Calculated properties

Ca2Rh3Al in R-3m, In substituting for Al, 1 in 4 by MACE-MPA-0 (machine-learned potential) => substitution energy E_sub 0.9 eV
NbW2MoS8 in P1, substitutional Ta on the W site (site 1 of 2), 1 in 6 by PET-OMat-S (machine-learned potential) (remark: doubtful: it includes the strain energy of another functional's geometry) => substitution energy E_sub -0.7 eV
Al6P5Sb in C2, S substituting for Sb, 1 in 4 by optB88-vdW (remark: doubtful: it includes the strain energy of another functional's geometry) => substitution energy E_sub -1.2 eV
CaAl2O4 in P2_1/m, substitutional Na on the Al site (site 1 of 2), 1 in 8 by rev-vdW-DF2 (remark: doubtful: it includes the strain energy of another functional's geometry) => substitution energy E_sub 8.3 eV